Calculated properties

DFT-PBEsol gives V_Si^{×} (next to 1 C) in ordered Si3.5Ge1.5C2 (No. 146) (42-atom cell, from the pure elements) a formation enthalpy of 2.0 eV. DFT (r2SCAN) gives V_Ti^{×} in AsNTi2 (No. 194) (32-atom cell) a mean density of states in a window of roughly ±0.4 eV centred on EF of 0.437 states/eV per atom. r2SCAN+D3(BJ) predicts that a neutral Al-on-In antisite (site 2 of 3) in In3Al5N6P2 (P3m1) (64-atom cell) has a mean density of states in a window of roughly ±0.4 eV centred on EF of 0.052 states/eV per atom. DFT-PBEsol predicts that Ge_Sn^{×} (next to 2 Ge and 2 Si) in Ge4SiSn (No. 8) (36-atom cell) has a mean radial displacement of the defect's first coordination shell (positive outward) of -0.127 Å and a max. displacement of host atoms of 0.131 Å. DFT (r2SCAN) predicts that a (001) slab of Hf2Zn3 (No. 63) (8.4 Å film) has a specific surface energy of 1.9 J/m^2. N12 predicts that V_In^{×} (site 2 of 4) in As3In6P2Sb (No. 25) (24-atom cell, from the pure elements) (remark: doubtful: it includes the strain energy of another functional's geometry) has a formation enthalpy of 3.7 eV. DFT (r2SCAN) gives a (11-20) slab of NiP2Si (No. 156) (3.4 Å film) a workfunction of 5.2 eV. hybrid DFT (HSE06) gives Ni_Cr in Cr2InTe4 (No. 141) (1 in 8) (remark: doubtful) a total spin magnetic moment of the cell of 21.45 μB and a maximum atom-resolved spin moment of 3.506 μB. DFT (LDA) gives a (001) film of RbTiSe2 (about 8 Å thick (on the ordered crystal's own axes), with Te for the outermost Se) an E_vac − E_CBM of 4.2 eV. hybrid DFT (HSE06) gives Hf_Ti in NiAs-type SeTi (1 in 18) a mean density of states in a window of roughly ±0.4 eV centred on EF of 0.402 states/eV per atom. hybrid DFT (HSE06) predicts that V_Sc^{×} (site 1 of 2) in O5Sc6 (No. 12) (33-atom cell) has a mean density of states in a window of roughly ±0.4 eV centred on EF of 0.360 states/eV per atom. DFT (r2SCAN) predicts that BiO6Sb2Y6 (No. 69) has an enthalpy of formation of -3.0 eV/atom. r2SCAN+D3(BJ)-ATM predicts that N substituting for O in SrCa2TeO6 (R-3) (1 in 18) (remark: doubtful) has a calculated maximum gap around the Fermi energy of 1.852 eV. DFT-PBEsol gives v_N^{×} (site 2 of 5) in C2N5V2Zr5 (No. 1) (28-atom cell) (remark: doubtful: the cells may differ in a second way, such as a distortion that only some of them made, so their differences needn't come from the stated change) a mean density of states in a window of roughly ±0.4 eV centred on EF of 0.393 states/eV per atom. r2SCAN+SOC predicts that V_Zn^{×} (site 3 of 3) in AgGe3La2Zn4 (No. 115) (30-atom cell) has a mean density of states in a window of roughly ±0.4 eV centred on EF of 0.334 states/eV per atom. rVV10 predicts that Al4Mn2Sc (No. 139) has a volume of 15 Å³/atom.